r2SCAN ΔSCF on r2SCAN+rVV10 geometries predicts that an N atom (bonded to 2 C and Hf, and to Pt of the surface; one of 2 alike) of intact adsorbed Hf(NMe2)4 on bare Pt(111) (coverage 0.94 per nm²) (remark: its lab check passed, but had no case like this) has a N 1s BE (vs. EF, one-point calibration to experiment) of 397.94 eV.